CaLaZn (I4mm) (uniaxial strain ε = +1.6% along [100]) was studied in vdW-DF-C09, where its theoretical band gap equals 0.00 eV.